Simulation summary

When orthorhombic TiPdSi [Pnma] is calculated with LAK (remark: doubtful: it includes the strain energy of another functional's geometry), the heat of formation is -0.73 eV/atom.

When orthorhombic HfZr₂Pt₃ [Immm] is calculated with DFT (PBEsol), the heat of formation is -1.06 eV/atom.

We ran DFT (PBEsol) on MoP [P63/mmc] and found that its heat of formation is -0.70 eV/atom.

We ran HSE06 hybrid DFT on monoclinic BaSiGe [P2/m] (superlattice with 1/1 periodicity) (remark: doubtful: it includes the strain energy of another functional's geometry) and found that its heat of formation is -0.45 eV/atom.